{"formula": "orthorhombic TiSi2", "sg": "Cmcm", "case": "vacancy-mediated Ge diffusion, on the Si site, paired with a V_Si, axes a < c < b", "xc": "RPBE on r2SCAN geometries", "remark": "the same calculation in r2SCAN missed its lab check", "activation energy of diffusion at a fixed vacancy concentration [eV]": 0.70}
{"formula": "tetragonal Nb4N3", "sg": "I4/mmm", "case": "vacancy-mediated Au diffusion, Nb-site substitutional–vacancy pair, vacancy also on the Nb site", "xc": "optB86b-vdW on r2SCAN geometries", "remark": "the same calculation in r2SCAN missed its lab check", "activation energy of diffusion at a fixed vacancy concentration [eV]": 3.05}
{"formula": "orthorhombic TiSi", "sg": "Pnma", "case": "vacancy-mediated Au diffusion, on the Si site, paired with a V_Si, axes b < c < a", "xc": "RPBE on r2SCAN geometries", "remark": "the same calculation in r2SCAN missed its lab check", "activation energy of diffusion at a fixed vacancy concentration [eV]": 2.77}
{"formula": "hexagonal TaB2", "sg": "P6/mmm", "case": "vacancy-mediated Na diffusion, Ta-site substitutional–vacancy pair, vacancy also on the Ta site", "xc": "RPBE on r2SCAN geometries", "remark": "the same calculation in r2SCAN missed its lab check; a structure wasn't relaxed in its final electronic state", "activation energy of diffusion at a fixed vacancy concentration [eV]": 6.40}